We ran r2SCAN+U on the (010) facet of Mg2MoO4 (magnesium molybdenum oxide) (Pbca) and found that its surface energy per unit area is 1.28 J/m².

We ran r2SCAN on the (20-23) facet of Nb5N6 (niobium nitride) (P63/mcm) and found that its surface energy per unit area is 2.20 J/m².

When the (11-21) facet of Ba3MgNb2O9 (barium magnesium niobium oxide) (P-3m1) is calculated with r2SCAN, the surface energy per unit area is 1.15 J/m².

We ran r2SCAN+rVV10 on the (112) surface of Li2BaGeO4 (I-42m) and found that its surface energy per unit area is 0.98 J/m².

We ran r2SCAN on the (100) facet of Nb6GeSb (Pm-3) and found that its surface energy per unit area is 2.09 J/m².

We ran r2SCAN on the (210) facet of B2 NiBe (without spin polarization) and found that its surface energy per unit area is 2.75 J/m².

When the (110) facet of ScRu2Sb (scandium ruthenium antimonide) (Fm-3m) is calculated with r2SCAN+rVV10, the surface energy per unit area is 2.13 J/m².

We ran PBEsol on the (111) surface of CeB4 (P4/mbm) and found that its surface energy per unit area is 2.41 J/m².

When the (100) facet of Sc6MgRu5 intermetallic (Immm) is calculated with r2SCAN, the surface energy per unit area is 1.80 J/m².

When the (221) facet of Ti3B2 (titanium boride) (P4/mbm) is calculated with PBEsol, the surface energy per unit area is 2.94 J/m².

When the (11-1) facet of Cu2ZnSiTe3S (Cm) is calculated with r2SCAN, the surface energy per unit area is 0.41 J/m².

When the (133) facet of YMg10Ag2 intermetallic (Fmmm) is calculated with r2SCAN, the surface energy per unit area is 0.92 J/m².

When the (312) facet of Zr4PtAl intermetallic (I422) is calculated with r2SCAN, the surface energy per unit area is 1.79 J/m².

We ran r2SCAN on the (100) facet of SrZr2O5 (strontium zirconium oxide) (Pnma) and found that its surface energy per unit area is 0.90 J/m².

We ran r2SCAN on the (110) facet of PtBiSb (platinum bismuth antimonide) (P213) and found that its surface energy per unit area is 0.86 J/m².

We ran r2SCAN+rVV10 on the (111) facet of Pb2Te3 (lead telluride) (C2/c) and found that its surface energy per unit area is 0.38 J/m².

When the (101) facet of Ag2HgSiS4 (I-42m) is calculated with r2SCAN, the surface energy per unit area is 0.32 J/m².

When the (10-13) facet of YRh3 intermetallic (P63/mmc) is calculated with r2SCAN+rVV10, the surface energy per unit area is 2.37 J/m².

We ran r2SCAN on the (010) facet of orthorhombic BaSi2 and found that its surface energy per unit area is 0.54 J/m².

When the (201) facet of Lu12BiSb3O28 (C2/m) is calculated with r2SCAN, the surface energy per unit area is 1.17 J/m².

We ran r2SCAN on the (111) facet of Nb7Ga24Bi intermetallic (P4/mmm) and found that its surface energy per unit area is 0.82 J/m².

We ran r2SCAN on the (01-11) surface of VCrAlC (P-3m1) and found that its surface energy per unit area is 2.16 J/m².

When the (101) facet of LaPdAg2 intermetallic (I4/mmm) is calculated with r2SCAN, the surface energy per unit area is 0.85 J/m².

When the (20-21) surface of Pt2Si (P-62m) is calculated with r2SCAN, the surface energy per unit area is 1.47 J/m².

When the (031) facet of Ca3Au intermetallic (Pnma) is calculated with r2SCAN, the surface energy per unit area is 0.53 J/m².

When the (110) facet of Be32OSe31 (P-43m) is calculated with r2SCAN, the surface energy per unit area is 0.50 J/m².

Measurements on TiO2 (rutile, P42/mnm) find a mean surface energy of 2.2 J/m² (anhydrous surface). When the (102) facet of ramsdellite TiO2 is calculated with r2SCAN, the surface energy per unit area is 0.72 J/m².

We ran r2SCAN on the (10-11) surface of Lu2ScNi9 (R3m) and found that its surface energy per unit area is 2.11 J/m².

When the (110) facet of beta-NaFeO2-type MgSiN2 is calculated with r2SCAN+rVV10 (remark: may be polar), the surface energy per unit area is 2.61 J/m².

We ran r2SCAN+rVV10 on the (10-1) surface of Ga2Se5 (C2) and found that its surface energy per unit area is 0.18 J/m².

When the (100) surface of GaAl2P3 (Pmn21) is calculated with r2SCAN, the surface energy per unit area is 1.00 J/m².

When the (101) surface of VS3 (P21/m) is calculated with r2SCAN+rVV10, the surface energy per unit area is 0.39 J/m².